DFT results

We ran DFT-r2SCAN on MgNiGe in Pnma and found that its average interband ε2 from 800 to 2500 nm is 38.3, its average 700–1350 nm optical absorption per particle volume for a small spherical nanoparticle in water is 4.9 μm² per μm³ and its average 400–700 nm optical absorption per particle volume for a small spherical nanoparticle in water is 20.4 μm² per μm³.